DFT results

1. sapphire (Al2O3), substitutional fluorine impurity at the oxygen site adjacent to a substitutional nitrogen impurity at the oxygen site (F_{O}–N_{O}), charge +1, spin 1/2, about C1 symmetry, nucleus: Al with 5 O at 1.87 to 1.99 Å and 1 N at 1.93 Å, 1.93 Å from the atom with the most spin: PBEsol on HSE06 geometries (remark: the isotropic part lacks core polarization) ²⁷Al isotropic hyperfine coupling constant -12.9 MHz, axial part b of the aluminum-27 hyperfine interaction (A∥ = A_iso + 2b) 1.93 MHz